Computed values

[PET-OMat-S+D3(BJ) (machine-learned potential)] Mg2AsCl (R3m): ΔEf = -0.87 eV/atom
[PBE] Re6SnGeC2 (P4/mmm): ΔEf = 0.56 eV/atom
[PBE+D3] beta-SbO2 (C2/c) (remark: doubtful: it includes the strain energy of another functional's geometry): ΔEf = -1.34 eV/atom; vs measured: Sb2O4 (cervantite, Pna21): formation enthalpy -907.5 kJ/mol (298.15 K)
[PBE] Ge5Si6C5 (Cm) (remark: doubtful: it includes the strain energy of another functional's geometry): ΔEf = 0.50 eV/atom
[PBE+D3] Ga2NP (P3m1) (remark: doubtful: it includes the strain energy of another functional's geometry): ΔEf = -0.24 eV/atom
[LAK] HfTaCN (R3m): ΔEf = -1.20 eV/atom
[PBEsol] CdZn4O5 (R3m): ΔEf = -1.36 eV/atom
[PET-OMAD-S (machine-learned potential)] tetragonal InTlTe2 (I4/mcm): ΔEf = -0.33 eV/atom
[PBEsol] GaTeCl, free-standing 2D crystal: ΔEf = -0.70 eV/atom
[LAK] Au2PbCO (Amm2) (remark: doubtful: it includes the strain energy of another functional's geometry): ΔEf = 0.49 eV/atom
[SevenNet-0 (machine-learned potential)] HfTi2SrO6 (P4/mmm): ΔEf = -2.77 eV/atom
[SevenNet-0 (machine-learned potential)] Be2Li2CS (P4mm): ΔEf = -0.52 eV/atom
[PBEsol] Ta2O5 (Cmmm): ΔEf = -2.85 eV/atom; vs measured: Ta2O5 (β): formation enthalpy -489 kcal/mol (powder, 298.15 K, combustion bomb calorimetry)
[PET-OMAD-S (machine-learned potential)] In4GaAlAs6 (P3m1): ΔEf = -0.23 eV/atom
[PBEsol] VLiF4 (I4_1md): ΔEf = -2.90 eV/atom
[MACE-MPA-0 (machine-learned potential)] Nb3WSTe7 (Pm) (remark: doubtful: it includes the strain energy of another functional's geometry): ΔEf = -0.42 eV/atom
[SevenNet-0 (machine-learned potential)] CuAl2-type NiTa2 (I4/mcm): ΔEf = -0.26 eV/atom
[PBEsol] GaAl6P7 (I-4m2): ΔEf = -0.55 eV/atom
[SevenNet-0+D3(BJ) (machine-learned potential)] TiZr2HfO8 (P2), P2 site ordering, fraction of unlike pairs = 25%: ΔEf = -3.34 eV/atom
[PBEsol] WTiSi4 (Amm2): ΔEf = -0.32 eV/atom
[PBE+U] Na2Mn5O10 (P-1): ΔEf = -1.96 eV/atom
[PBE+U] V4Cu3AuO12 (R-3): ΔEf = -1.68 eV/atom
[PBE] Cr2OSBr2 (Pmm2) (remark: doubtful: it includes the strain energy of another functional's geometry): ΔEf = -1.07 eV/atom
[PET-MAD-S 1.6 (machine-learned potential)] Ga3Y2Sb5 (Imm2) (remark: doubtful: it relaxed to a cell whose proportions differ from the given one's by over 8%): ΔEf = -0.37 eV/atom
[PBE+D3(BJ)] NbMoS2Se2 (P3m1): ΔEf = -0.92 eV/atom
[PBE] Co4S5F3 (Imm2): ΔEf = -0.65 eV/atom
[optB88-vdW] MgLa2P2Te (P-6m2): ΔEf = -1.10 eV/atom
[PBEsol] Nb2Ta2Si3Ge (Pm): ΔEf = -0.35 eV/atom
[optB86b-vdW] Ni3Au3Sn2 (P-6m2) (remark: doubtful: it includes the strain energy of another functional's geometry): ΔEf = -0.02 eV/atom
[optB86b-vdW] ordered Ge0.75Si0.25 (R3m): ΔEf = 0.02 eV/atom
[LDA] AgLiH2 (Pmn2_1): ΔEf = -0.29 eV/atom
[PW91] HfAu4S4 (I-42m) (remark: doubtful: it includes the strain energy of another functional's geometry): ΔEf = -0.31 eV/atom